Simulation summary

r2SCAN+U predicts that bismuth iron oxide (BiFeO₄) (I4₁md) has a shear modulus G of 75 GPa and a modulus of elasticity in tension of 197 GPa.
DFT-r2SCAN gives iron gallium aluminum telluride (Fe₂GaAl₂Te₂) (P3̄m1) a volume per atom of 21.6 A^3/atom.
r2SCAN+rVV10 predicts that thallium yttrium sulfide (TlYS₄) (I4/mcm) has a ρ_calc of 5.06 g cm⁻³, a decomposition energy (negative if stable) of 12 meV atom⁻¹ and a cohesive energy Ec of 4.31 eV/atom.
Boltzmann equation in r2SCAN, with Mg's mass set to 65.4 gives trirutile-type magnesium bismuthate (temperature: 300, grain: 50, mass of: Mg, mass: 65.4) an orientation-averaged phonon thermal conductivity at 300 K from the Boltzmann transport equation using r²SCAN and a modified mass for one element of 12.39 W/m-K, a lattice thermal conductivity along the most conductive direction at 300 K (BTE, r2SCAN, atomic mass of one element changed) of 12.46 W/m-K, a κ_lat along the lowest-conductivity axis (T = 300 K, BTE, r²SCAN, mass of one atomic species changed) of 12.35 W/m-K, a lattice thermal conductivity anisotropy κ_max/κ_min at 300 K with one element's mass changed (BTE, r2SCAN) of 1.01, a direction-averaged κL at 300 K without isotope scattering (r2SCAN phonon BTE, modified atomic mass for one element) of 12.52 W/m-K and an average frequency-normalised phonon broadening at 300 K from Boltzmann transport in r2SCAN with a modified mass for one element of 1.23 %.